DFT results

Task: estimate the r2SCAN+SOC result for Al1 Ge1 P1 Sr2 (space group P21/m).
Answer: calculated lowest direct bandgap 0.904 eV

Q: What does PET-MAD-S 1.6 (machine-learned potential) give for the (100) surface of Ta4Ir (space group I4/m) (3.6 Å film)?
A: The E_surf is 2.7 J/m^2.